Task: estimate the r2SCAN result for the (100) surface of Cu3Al in Pmmn (6.3 Å film).
Answer: DOS near EF (about ±0.2 eV) 0.403 states/eV per atom

Task: estimate the PBE result for a (100)-oriented surface of WMo in Cmmm (7.9 Å slab).
Answer: DOS near EF (about ±0.2 eV) 1.285 states/eV per atom

Q: What does PBE give for a (311)-oriented surface of antifluorite diberyllium boride (11.0 Å slab)?
A: The DOS near EF (about ±0.2 eV) is 0.317 states/eV per atom.

Q: What does LDA give for a (010)-oriented surface of In2SbBi in P21/m (4.8 Å slab) (remark: doubtful: the cells may differ in a second way, such as a distortion that only some of them made, so their differences needn't come from the stated change)?
A: The DOS near EF (about ±0.2 eV) is 0.231 states/eV per atom.

Task: estimate the PW91 result for a (11-20)-oriented surface of hexagonal molybdenum phosphide (8.0 Å slab).
Answer: DOS near EF (about ±0.2 eV) 0.931 states/eV per atom

Q: What does PBEsol give for a (11-20)-oriented surface of NiTeSe in P3m1 (3.7 Å slab)?
A: The DOS near EF (about ±0.2 eV) is 0.431 states/eV per atom.

Task: estimate the PBEsol result for CuAl7 in Pmmm.
Answer: DOS near EF (about ±0.2 eV) 0.392 states/eV per atom

Q: What does PBE give for a (110)-oriented surface of NbW6 in C2/m (8.8 Å slab)?
A: The DOS near EF (about ±0.2 eV) is 0.737 states/eV per atom.

Q: What does PBEsol give for a (11-20)-oriented surface of MgCuZnO3 in P3m1 (4.8 Å slab)?
A: The DOS near EF (about ±0.2 eV) is 0.352 states/eV per atom, the spin polarization P close to the Fermi level is -78.28 % and the largest on-site spin moment is 0.533 μB.

Task: estimate the PBE result for a (100)-oriented surface of Li3In in I4/mmm (6.3 Å slab).
Answer: DOS near EF (about ±0.2 eV) 0.475 states/eV per atom

Q: What does LDA give for Fe (iron) in Im-3m?
A: The DOS near EF (about ±0.2 eV) is 1.044 states/eV per atom, the average Fermi velocity is 4.200 10⁵ m/s and the largest on-site spin moment is 1.926 μB.
In experiments on Fe (Im-3m), the ordered moment is 2.18 μB (for Fe, spin moment, 3d plus 4s, neutron diffraction).

Task: estimate the PBE result for a (11-20)-oriented surface of Ge3C in P3m1 (5.5 Å slab) (remark: doubtful).
Answer: DOS near EF (about ±0.2 eV) 0.129 states/eV per atom